Formula  Case  Method  Remark  Result
monolayer SnGeSeTe in the SnS structure (Ge, Se above, Sn, Te below)  relaxed from a polar initial structure  GGA-PBEsol  not checked against measurements; another form is lower than the polar one  lattice constant along the armchair axis 4.526 Å; lattice constant along the zigzag axis 4.176 Å; thickness between its outer atomic planes 2.82 Å; polar displacement of the metals along the armchair axis 0.358 Å; in-plane 2D polarization 304 pC/m; electrostatic potential step (vacuum above minus below) -0.345 V
Janus monolayer of SnS-type Si2SeTe with the SiSe half above and the SiTe half below  relaxed from a polar initial structure  r2SCAN+rVV10  not checked against measurements; another form is lower than the polar one  lattice constant along the armchair axis 4.465 Å; lattice constant along the zigzag axis 3.864 Å; thickness between its outer atomic planes 2.60 Å; polar displacement of the metals along the armchair axis 0.496 Å; electrostatic potential step (vacuum above minus below) -0.163 V
monolayer PbSnSeTe in the SnS structure (Sn, Te above, Pb, Se below)  relaxed from a polar initial structure  LDA  not checked against measurements; it has no polar well  lattice constant along the armchair axis 4.362 Å; lattice constant along the zigzag axis 4.362 Å; thickness between its outer atomic planes 2.98 Å; polar displacement of the metals along the armchair axis -0.001 Å; electrostatic potential step (vacuum above minus below) -0.366 V